formula  system  theory  remark  result
bare α-quartz SiO2(0001), closed by siloxane bridges  band of the Hf-N stretch of N bonded to two C and Hf (mixed with the torsion of CH3 bonded to C; one mode per cell) at the reacting site after the step Hf(NEtMe)4 → Hf(NEtMe)3* + NEtMe*, 1.4 nm² supercell  r²SCAN+rVV10  the product may have lower forms  average bond length for the stretching mode 2.053 Å; Cartesian harmonic force constant k coupling the two atoms along their bond 16.8 eV/Å²; relative weight of the specified vibration in the band 28 %
β-Si3N4(0001) functionalized with NH2 at 6.0/nm² and NH at 6.0/nm²  band of the antisymmetric N-H stretch of weakly hydrogen-bonded NH2 bonded to Si (the lower in wavenumber of 2 such; one mode per cell) at the reacting site after the step Mo(CO)6 → Mo(CO)5* + CO, 1.5 nm² supercell  rev-vdW-DF2  the product may have lower forms  average bond length for the stretching mode 1.021 Å
otherwise H-passivated Si(001)-(2×1) surface  band of the Ge-Si stretch of SiH2 bonded to C and Ge (one mode per cell) at the reacting site after the step SiH3CH3(g) → SiH2CH3* + H* (at the two atoms of one dimer (bare Ge and bare Ge)), 2.4 nm² supercell  rev-vdW-DF2  the product may have lower forms  average bond length for the stretching mode 2.400 Å
(OH + H)/Ge(100)-(2×1) with one pair on every dimer and all pairs oriented alike along the row  band of the antisymmetric Hf-N stretch of N bonded to two C and Hf (mixed with the rock of CH3 bonded to N; skeletal bend at N bonded to two C and Hf; one mode per cell) at the reacting site after the step O-H* + Hf(NEtMe)4 → O-Hf(NEtMe)3* + HNEtMe, 1.3 nm² supercell  DFT-PBEsol  the product may have lower forms  average bond length for the stretching mode 2.052 Å
hydroxylated α-Al2O3(0001) surface with 15.3 bridging OH groups per nm²  band of the O-H stretch of OH bonded to two Al (the lower in wavenumber of 2 such; 7 modes per cell), 1.4 nm² supercell  r²SCAN+rVV10  -  average bond length for the stretching mode 0.961 Å; Cartesian harmonic force constant k coupling the two atoms along their bond 49.2 eV/Å²
H-terminated Si0.5Ge0.5(100)-(2×1) (one H per dimer atom)  band of the Ge-H stretch of GeH bonded to Ge and two Si (one mode per cell) at the reacting site before the step Si-H* + Hf(NMe2)4 → Si-Hf(NMe2)3* + HNMe2, 1.2 nm² supercell  r²SCAN+rVV10  one random arrangement of the alloy  average bond length for the stretching mode 1.540 Å; Cartesian harmonic force constant k coupling the two atoms along their bond 15.1 eV/Å²
HfO2(-111) (monoclinic, hydroxylated, terminal OH 2.3/nm², bridging OH 2.3/nm²)  band of the O-H stretch of hydrogen-bonded OH bonded to two Hf (the 2nd highest in wavenumber of 3 such; one mode per cell) at the reacting site after the step (O)2HfCl2* + H2O → (O)2HfCl(OH)* + HCl (earlier: HfCl4 binds at O-H and loses Cl as HCl, then the grafted group loses Cl as HCl to another O-H), 1.3 nm² supercell  r²SCAN+rVV10  the product may have lower forms  average bond length for the stretching mode 0.995 Å; Cartesian harmonic force constant k coupling the two atoms along their bond 34.7 eV/Å²; H···O hydrogen-bond length 1.75 Å